DFT results

Mg2SSe (space group R-3m), +0.5% biaxial strain in the (0001) plane by optB88-vdW -> V/N 20 Å^3/atom